Simulation summary

With r2SCAN+rVV10 with HSE06 band edges, we obtain for interstitial H in HgCdS2 (Pna2_1, #33) (in the growth environment that most promotes this defect) an E_form at the VBM (q = +1) of 0.04 eV and an E_form at the VBM (q = 0) of 1.36 eV. With r²SCAN, we obtain for a (20-1) slab of CoV2S4 (C2/m, #12) (outermost layer S, subsurface VS) a V magnetic moment (topmost sites, within atomic spheres) of 1.33 μ_B and a Co magnetic moment (topmost sites, within atomic spheres) of 2.23 μ_B. Calculations on a Zr substitutional on Nd in KNaNdTaO5 (P4/nmm, #129) with r2SCAN with HSE06 band edges (remark: further charges may be stable) yield a number of unpaired spins in the +1 charge state (4f electrons not counted) of 0.00 and a number of unpaired spins in the 0 charge state (4f electrons not counted) of 1. Calculations on Al migration by the vacancy mechanism in Al4SiC4 (P63mc) (charge: 3, path: the easiest) with r2SCAN on a learned potential's paths yield a barrier height for migration of 1.31 eV. Calculations on GdNiO2 (C2/m, #12) with r2SCAN+U yield a volume per atom of 16 Å^3/atom. With r2SCAN with HSE06 band edges, we obtain for O vacancy in Sr6CaHf(BO3)6 (R-3) (site 18f at 0.01 0.26 0.19, in the growth that favours it most) a midgap formation energy of 0.93 eV. Calculations on a Cl substitutional on O in Ag6Mo10O33 (P-1, #2) (Wyckoff 2i, x = 0.04, y = 0.62, z = 0.63, at equilibrium with the decomposition phases) with r2SCAN with HSE06 band edges yield an E_form at the VBM (q = +1) of -0.21 eV, an E_form at the VBM (q = 0) of 1.42 eV and an E_form at the VBM (q = -1) of 4.13 eV. Calculations on a (10-12) slab of SrPtAs (P6_3/mmc, #194) (outermost layer PtAs, subsurface 2 Sr) with r²SCAN yield a workfunction of 3.7 eV. Calculations on the (010) surface of FeTaO4 (P2/c) (ending in 2 O over Fe, from the bulk band edges) with r2SCAN+U yield a VBM depth below vacuum of 7.3 eV. With r²SCAN, we obtain for NbNiP (Pnma, #62) a shortest Ni–P bond length of 2.27 angstrom and a shortest Nb–P bond length of 2.59 angstrom. Calculations on a C substitutional on As in CdInAsS (R3m, #160) with DD-RSH-CAM yield a trap level Et − Ev (0/-) of 0.04 eV and a trap depth Ec − Et (0/-) of 1.06 eV. Calculations on a missing Sc atom in Sr2ScSbO6 (P2_1/c, #14) with r2SCAN with HSE06 band edges (remark: further charges may be stable) yield a number of singly occupied orbitals in the +3 charge state of 0.00, a number of singly occupied orbitals in the +1 charge state of 0.00, a number of singly occupied orbitals in the -2 charge state of 1 and a number of singly occupied orbitals in the -3 charge state of 0.00.